{"formula": "the reaction RhCl(PF3)2* → Rh(PF3)2* + Cl* on Rh(211) precovered with 4.5 Si per nm²", "case": "1.78 nm² cell", "xc": "harmonic transition-state theory on rev-vdW-DF2", "remark": "this method missed its lab check on clean surfaces' barriers; a bond is so stretched that an adsorbate may be little more than its pieces; it may split as it lands; the barrier may be far too high, as the path may not begin at the reactant's lowest pose; the barrier may be far too high, as the top wasn't joined to the reactant; no saddle, as the path falls straight to the products; may be too fast, as any rise to the separated fragments isn't counted", "log10 kf(200 °C) in s⁻¹": 9.4, "log10 kf(300 °C) in s⁻¹": 10.0, "log10 kf(400 °C) in s⁻¹": 10.3}
{"formula": "CO(ad) → C(ad) + O(ad) on Ir(211) (CO precoverage: 9.1 nm⁻²)", "case": "cell cross-section 1.09 nm^2", "xc": "harmonic transition-state theory on r2SCAN+rVV10//rev-vdW-DF2", "remark": "the same calculation in rev-vdW-DF2 missed its lab check on clean surfaces' barriers", "log10 kf(200 °C) in s⁻¹": -17.0, "log10 kf(300 °C) in s⁻¹": -11.8, "log10 kf(400 °C) in s⁻¹": -8.2, "log10 of the backward rate constant in site⁻¹ s⁻¹ at 300 °C and unit coverages": 2.6, "log10 of the reactive sticking probability at 300 °C, assuming no blocking by the layer": -12.4}
{"formula": "HCOOH(ads) → COOH(ads) + H(ads) on Mo(321) at a PhEt precoverage of 1.2 nm⁻²", "case": "1.67 nm² cell, PhEt: ethylbenzene", "xc": "harmonic transition-state theory on rev-vdW-DF2", "remark": "this method missed its lab check on clean surfaces' barriers", "log10 kf(200 °C) in s⁻¹": 10.0, "log10 kf(300 °C) in s⁻¹": 10.5, "log10 kf(400 °C) in s⁻¹": 10.9, "log10 of the backward rate constant in site⁻¹ s⁻¹ at 300 °C and unit coverages": 4.0}